First-principles data

## TaNS (space group P63mc)
r²SCAN+rVV10 results
theoretical Eg: 1.3 eV